First-principles data

Crystal  Space group  Case  Theory  Remark  Result
tetragonal PtCoSr$_{2}$O$_{6}$  I4/m, no. 87  -  hybrid DFT (HSE06)  doubtful: it includes the strain energy of another functional's geometry  energy of formation -1.58 eV/atom
tetragonal NiCuK$_{2}$F$_{6}$  I4/mmm, no. 139  point defect $\mathrm{Pb_{Cu}}$, 1 out of 4  DFT (r2SCAN)  doubtful  substitution energy -0.83 eV
Ge5S2Se2Te  Cm  neutral Se vacancy (site 2 of 2), 30-atom cell  DFT (PBEsol)  -  mean outward shift of the defect site's first shell of neighbours -0.334 Å; largest shift of a host atom 0.847 Å
orthorhombic TlKSe$_{3}$  Cmc2$_{1}$, no. 36  point defect $\mathrm{Sn_{Tl}}$, 1 out of 8  DFT (PBEsol)  doubtful  substitution energy 0.19 eV
PtPdNi2Ge4  Pm  Zn substituting for Pt, 1 in 4  hybrid DFT (HSE06)  -  density of states within about 0.4 eV of the Fermi level 0.243 states/eV per atom
tetragonal SrHF (101) surface  P4/nmm, no. 129  13.3 Å slab  MS0  -  surface energy 0.36 J/m2
rhombohedral CuAu$_{2}$Sr  R$\bar{3}$m, no. 166  -  MS-PBEl  -  density of states within about 0.2 eV of the Fermi level 0.275 states/eV per atom; mean Fermi velocity 7.981 10⁵ m/s
tetragonal SnPd$_{2}$Sc$_{2}$ (100) surface  P4/mbm, no. 127  11.2 Å slab  r2SCAN+SOC  -  density of states within about 0.2 eV of the Fermi level 0.499 states/eV per atom
tetragonal Pt$_{5}$Cr (101) surface  P4/mmm, no. 123  10.6 Å slab  PET-OMat-S (machine-learned potential)  -  surface energy 2.00 J/m2
orthorhombic Sn$_{2}$Cu (100) surface  Pnma, no. 62  10.7 Å slab  HSEsol  -  density of states within about 0.2 eV of the Fermi level 0.342 states/eV per atom
bct Sn (101) surface  I4/mmm, no. 139  12.8 Å slab  DFT (r2SCAN)  -  density of states within about 0.2 eV of the Fermi level 0.563 states/eV per atom
Pd4Ag3  I4/mmm  (101) surface, 8.3 Å film  rev-vdW-DF2  doubtful: it includes the strain energy of another functional's geometry  surface energy 1.60 J/m2